Q: What does r²SCAN give for cubic LaYRhAg (space group F-43m)?
A: The minimum La–Ag interatomic distance is 3.12 Å, the minimum La–Rh interatomic distance is 3.12 Å and the minimum Y–Rh interatomic distance is 3.12 Å.